Calculated properties

Compound; Space group; Method; Plasma energy [eV]; Square root of the mean-square Fermi velocity [×10⁵ m/s]; Electrical resistivity times electron MFP [×10⁻¹⁶ Ω m²]; Lowest plasma frequency ωp [eV]; Maximum plasma energy ħω_p [eV]; ρ × λ (best axis) [×10⁻¹⁶ Ω m²]
ZnMo4Ta5; P4/mmm; DFT-r2SCAN; 5.12; 5.47; 11.2; 3.37; 5.79; 8.79
In2AgLa; Cmcm; DFT-r2SCAN; 4.27; 5.73; 16.3; 2.64; 5.41; 10.1